First-principles data

r2SCAN+rVV10 gives Y in place of Hf paired with a vacancy of O at the 180° domain wall on (100) in polar orthorhombic (Pca21) HfO2 (with the tetragonal pattern reversed and the polar layers in register, charge +1, defect at (0, 0, 0) and (0.25, -0.25, -0.25) of the non-polar parent's cell, 3-fold O site, one defect per 51 Å² of wall, wall moving with oxygen crossing the cation plane) (remark: not checked against measurements; the defect changes its form as the wall passes; a layer can be half reversed, so the wall's places are only nominal; the wall slides freely from some places; uncorrected for its images' field, which can attract the wall) a highest overall climb for the wall to pass the defect (easier direction) of 1.134 eV and a highest overall climb for the wall to pass the defect (harder direction) of 1.334 eV.
HSE06 on r2SCAN+rVV10 geometries predicts that a vacancy of Al paired with O in place of N at the 180° domain wall on (21-30) in wurtzite AlN (an IDB* with a kink every 2½ cells, whose step moves those kinks, charge -2, defect at (0.333, 0.667, 0) and (-0.333, 0.333, 0) of the non-polar parent's cell, one defect per 82 Å² of wall) (remark: not checked against measurements; uncorrected for its images' field, which can attract the wall) has a highest overall climb for the wall to pass the defect (easier direction) of 1.660 eV and a highest overall climb for the wall to pass the defect (harder direction) of 1.763 eV.
r2SCAN+rVV10 predicts that a co-substituted B/Sc pair on two Al sites at the 180° ferroelectric domain wall parallel to (213̄0) in wurtzite AlN (IDB* with kinks 2.5 u.c. apart, migration step = shift of the existing kinks, q = 0, r1 = (0.333, 0.667, 0), r2 = (-0.667, -0.333, 0) (fractional, nonpolar parent cell), A_wall = 82 Å² per defect) (remark: not checked against measurements) has a highest overall climb for the wall to pass the defect (easier direction) of 1.286 eV, a highest overall climb for the wall to pass the defect (harder direction) of 1.286 eV and a barrier for the same area of wall without the defect of 1.025 eV.
r2SCAN on r2SCAN+rVV10 geometries predicts that silicon substituted for hafnium at the head-to-tail 90° domain wall on the (011) plane of Hf₀.₅Zr₀.₅O₂ (space group Pca2_1) (a twin that exchanges b and c, by the operation (a,c,b), cations ordered in planes that alternate along a, charge 0, defect at (0, 0, 0) of the non-polar parent's cell, one defect per 75 Å² of wall, wall moving with oxygen staying in its cation tetrahedron) (remark: not checked against measurements; the wall slides freely from some places; only estimated from the clean wall's barrier) has a highest overall climb for the wall to pass the defect (easier direction) of 0.656 eV and a highest overall climb for the wall to pass the defect (harder direction) of 0.657 eV.